Simulation summary

Q: What does PBE give for delta-hafnium nitride?
A: The lattice constant a is 4.548 Å, the density is 13.59 g/cm³, the mean distance to the nearest neighbour is 2.274 Å and the mean distance from Hf to its 6 nearest neighbours is 2.274 Å.
Measurements on it find a = 4.51 Å (cubic, powder) and a density of 13840 kg/m³.